Calculated properties

## Ti5Si3-on-Ti5Si3(0001) thermal ALD (Si/Ti-terminated starting surface, Ti(C6H6)2 pulse then Si3H8 pulse), doses: 10 Pa for 2 s then 100 Pa for 10 s, with 5 s purges
a mean-field microkinetic model on RPBE//rev-vdW-DF2 (worse than guessing on published processes) results
remark: this model missed its lab check; growth from the precursor alone may be false; the model has no sink for the precursor's carbon, so any that stays limits growth; no growth of Ti5Si3; that may be false, as this functional puts deposition too far uphill
net Si growth per cycle (200 °C): 0.00 atoms/nm²
net Ti growth per cycle (200 °C): 0.00 atoms/nm²
net Si growth per cycle (300 °C): 0.00 atoms/nm²
net Ti growth per cycle (300 °C): 0.00 atoms/nm²

## ZrSi2 grown by thermal ALD on Si-terminated ZrSi2(021) (indexed with c < a < b) from ZrI4 and Si3H8 in sequence, doses: 10 Pa for 2 s then 100 Pa for 10 s, with 5 s purges
a mean-field microkinetic model on r²SCAN+rVV10//rev-vdW-DF2 (worse than guessing on published processes) results
remark: this model missed its lab check; some by-products' volatility is assumed; no growth of ZrSi2; that may be false, as this functional puts deposition too far uphill
net Si growth per cycle (100 °C): 0.00 atoms/nm²
net Zr growth per cycle (100 °C): 0.00 atoms/nm²
net Si growth per cycle (200 °C): 0.00 atoms/nm²
net Zr growth per cycle (200 °C): 0.00 atoms/nm²
net Si growth per cycle (300 °C): 0.0068 atoms/nm²
net Zr growth per cycle (300 °C): 0.00 atoms/nm²

## WSi2 thermal ALD with alternating W(C6H6)2 and SiH3N(CH3)2 pulses, W(C6H6)2 first, on Si-terminated tetragonal WSi2(112), doses: 10 Pa for 2 s then 100 Pa for 10 s, with 5 s purges
a mean-field microkinetic model on rev-vdW-DF2 (worse than guessing on published processes) results
remark: this model missed its lab check; the model has no sink for the precursor's carbon, so any that stays limits growth; saturation is unsure, as dense layers rebuild the surface; no growth of WSi2; that may be false, as this functional puts deposition too far uphill; the lack of growth may be false, as a ligand can't leave in the model
net Si growth per cycle (100 °C): 0.00 atoms/nm²
net W growth per cycle (100 °C): 0.00 atoms/nm²

## thermal ALD of TiSi2 on Si-terminated C49-TiSi2(021) (axes a < c < b) from Ti(N(CH3)2)2Cl2, then SiH2Cl2, doses: 10 Pa for 2 s then 100 Pa for 10 s, with 5 s purges
a mean-field microkinetic model on r²SCAN+rVV10//rev-vdW-DF2 (worse than guessing on published processes) results
remark: this model missed its lab check; growth from the precursor alone may be false; the model has no sink for the precursor's carbon, so any that stays limits growth; some by-products' volatility is assumed; no growth of TiSi2, with solid Si3N4 favoured; that may be false, as this functional puts deposition too far uphill
net Si growth per cycle (100 °C): 0.00 atoms/nm²
net Ti growth per cycle (100 °C): 0.00 atoms/nm²